a-Ta2O5 surface with an areal OH density of 4.7 × 10¹⁴ cm⁻², reaction O-H* + O-Hf(C5H5)(NMe2)2* → (O)2Hf(C5H5)(NMe2)* + HNMe2 (later ligand exchange; following O-H* + HfCp(NMe2)3 → O-Hf(C5H5)(NMe2)2* + HNMe2; the grafted Hf is bonded to one O of the surface), 1.27 nm² supercell
functional: r²SCAN+rVV10
remark: one patch of a glass that a learned potential made; the starting surface has a lower form
net Hirshfeld charge on the reacting H centre at the saddle point: 0.06 e
net Hirshfeld charge on the reacting Hf centre at the saddle point: 0.88 e
net Hirshfeld charge on the reacting N centre at the saddle point: -0.18 e
ε_HOMO of the product slab relative to the vacuum level after removal of any volatile product: -5.54 eV
position of the reacted slab's lowest empty electronic state relative to E_vac after release of any product gas: -2.55 eV